Simulation summary

1. β-Si3N4(0001) functionalized with 6.0 F/nm² and 6.0 NH/nm², recoil ejection of SiF from the surface, kick 50° from the outward normal at a random open azimuth to the group SiF as a whole, which has 3 Si-N bonds to the surface and whose Si lies 1.28 Å below the highest atom, 1.50 nm² cell at 0 K, one trajectory after a recoil of 27.73 eV: r²SCAN molecular dynamics instantaneous restoring force experienced by the SiF moiety at time 7.63 fs 4.53 eV/Å, instantaneous restoring force experienced by the SiF moiety at time 16.32 fs 3.76 eV/Å, instantaneous restoring force experienced by the SiF moiety at time 26.3 fs 3.80 eV/Å, instantaneous restoring force experienced by the SiF moiety at time 38.73 fs 3.49 eV/Å, instantaneous restoring force experienced by the SiF moiety at time 53.32 fs 1.39 eV/Å, instantaneous restoring force experienced by the SiF moiety at time 70.2 fs 0.95 eV/Å